formula; case; method; remark; result
chlorinated α-Al2O3(0001) (5.1 nm⁻² terminal Cl, 5.1 nm⁻² bridging OH); reaction O-H* + HfCl4 → O-HfCl3* + HCl (first ligand exchange), slab area 1.37 nm² per cell; transition-state theory on HSE06-D3(BJ)//r²SCAN+rVV10; r2SCAN+rVV10 missed its lab check on barriers; "log10(k/s⁻¹) from the adsorbed state at 300 °C -3.5; log10(k/s⁻¹) from the adsorbed state at 400 °C -1.2"
otherwise clean GaSb(110) surface; reaction CH3* + H* → CH4(g) (recombinative desorption) at two top atoms that face each other across a trough (Ga-CH3 and Sb-H), periodic surface cell, 1.58 nm²; transition-state theory on r²SCAN+rVV10; this method missed its lab check on barriers; "lg(k/s⁻¹) at 400 °C 4.8; lg(k/s⁻¹) at 550 °C 6.2; lg(k/s⁻¹) at 700 °C 7.1"
germanium (100)-(2×1) surface whose dimers each carry one OH and one H, with OH always on the same side of the row; etch step (*Ge)2(*GeH)Ge(OH) + HBr(g) → (*Ge)2(*GeH)GeBr + H2O(g) (HBr replacing OH), reacting Ge with initial Ge–O 1.80 Å and Ge–Ge 2.44, 2.45, 2.52 Å, 1.80 Å bond cleaved, 1.28 nm² supercell; transition-state theory on rev-vdW-DF2//r²SCAN+rVV10; "r2SCAN+rVV10 missed its lab check on barriers; a higher saddle may lie on the way; a proton is already shared or passed in the adsorbed state; the saddle covers only a later part of the step"; "log10(k/s⁻¹) for barrier crossing from the adsorbed state at 25 °C 9.9; log10(k/s⁻¹) for barrier crossing from the adsorbed state at 250 °C 11.2; log10(k/s⁻¹) for barrier crossing from the adsorbed state at 600 °C 11.9"
Pd(111) with a terrace Br density of 1.0 per nm²; etch step *PdBr + *Br → PdBr2(g) (the Pd is an adatom, and takes Br from the terrace), 1.05 nm^2 surface supercell; transition-state theory on rev-vdW-DF2//r²SCAN+rVV10; "not checked against measurements; a higher saddle may lie on the way; another form of the site takes a further ligand with no barrier; its electronic state is in doubt; the products lie above the transition state; the saddle may be that of another motion"; "log10[k(25 °C)/s⁻¹] for crossing the barrier 10.9; log10[k(250 °C)/s⁻¹] for crossing the barrier 11.5; log10[k(600 °C)/s⁻¹] for crossing the barrier 11.9"
bare monoclinic WO3(001); reaction TiCl4 → TiCl3* + Cl* (dissociative adsorption), 1.08 nm² cell; transition-state theory on rev-vdW-DF2//r²SCAN+rVV10; r2SCAN+rVV10 missed its lab check on barriers; log10(k/s⁻¹) from the adsorbed state at 400 °C 9.5
bare Cu(111); "reaction F* + SiF3* → SiF4 (ligand's removal by a reducing agent's fragment; following SiF4 → SiF3* + F*; the grafted Si is bonded to two Cu of the surface), 0.88 nm² cell"; transition-state theory on r²SCAN+rVV10; not checked against measurements; "lg(k/s⁻¹) at 100 °C 7.8; lg(k/s⁻¹) at 200 °C 8.8; lg(k/s⁻¹) at 300 °C 9.4; lg(k/s⁻¹) at 400 °C 9.9"
otherwise H-covered AlN(0001)-(2×2) N-adatom surface; reaction SiH3* + H* → SiH4(g) (recombinative desorption) at an adatom and the nearest rest atom (N-SiH3 and Al-H), periodic surface cell, 1.00 nm²; transition-state theory on rev-vdW-DF2//r²SCAN+rVV10; "r2SCAN+rVV10 missed its lab check on barriers; the products lie above the transition state"; "lg(k/s⁻¹) at 1100 °C 2.3; lg(k/s⁻¹) at 1350 °C 3.9; lg(k/s⁻¹) at 1600 °C 5.0"
α-cristobalite SiO2(101) with 4.9 single silanols per nm²; "reaction In-O-H* + SiCl4 → In-O-SiCl3* + HCl (next cycle's ligand exchange; following O-H* + InMe3 → O-InMe2* + CH4 and then O-InMe2* + H2O → O-InMe(OH)* + CH4 and then O-InMe(OH)* + H2O → O-In(OH)2* + CH4; the grafted In is bonded to one O and one OH of the surface), 1.63 nm² cell"; transition-state theory on RPBE//r²SCAN+rVV10; "r2SCAN+rVV10 missed its lab check on barriers; a lower path may exist; other bonds change too; the starting surface has a lower form"; "log₁₀ of the barrier-crossing rate constant (s⁻¹) from an intermediate at 300 °C 3.8; log₁₀ of the barrier-crossing rate constant (s⁻¹) from an intermediate at 400 °C 5.1"